- Cs1 Dy1 Ge1 I6 (P312, No. 149): r²SCAN+rVV10 mean electron effective mass 3.30 electron masses
- KNaAgPS4 (I-4): r2SCAN mean electron effective mass 1.20 electron masses
- Rb2CuV2O4(PO4)2 (P21/c): r2SCAN mean electron effective mass 31.00 electron masses
- K2InP2S7 (C2/m): r²SCAN+rVV10 mean electron effective mass 1.20 electron masses
- C2 Ca6 Co1 N7 (P2_12_12, No. 18): r2SCAN mean electron effective mass 0.78 electron masses
- H1 I1 Se1 Sr1 (P6_3mc, No. 186): r²SCAN+rVV10 mean electron effective mass 0.62 electron masses
- Ag2 S1 Se2 Te1 (Cmc2_1, No. 36): r²SCAN+rVV10 mean electron effective mass 1.10 electron masses
- F8 Ra1 Sc2 (C2/m, No. 12): r2SCAN mean electron effective mass 6.20 electron masses
- Pb1 Rb4 S12 U3 (Im-3m, No. 229): r²SCAN+rVV10 mean electron effective mass 4.60 electron masses
- yttrium oxytungstate (Y2WO6) (P2_12_12_1, No. 19): r2SCAN mean electron effective mass 11.00 electron masses
- Mn2 O6 Zr1 (C2/m, No. 12): r²SCAN+U mean electron effective mass 0.90 electron masses
- Br2 Cu3 O6 Se2 (C2/m, No. 12): r²SCAN+rVV10 mean electron effective mass 1.60 electron masses
- F12 Ta2 V1 (P-1, No. 2): r²SCAN+U+rVV10 mean electron effective mass 17.00 electron masses
- Au1 Cl1 Cs2 Hg1 (P4/nmm, No. 129): r²SCAN+rVV10 mean electron effective mass 0.33 electron masses
- Bi3 K5 Sn1 (P2_1/c, No. 14): r²SCAN+rVV10 mean electron effective mass 0.11 electron masses
- CsCuCl3 (C2/m): r²SCAN+rVV10 mean electron effective mass 4.20 electron masses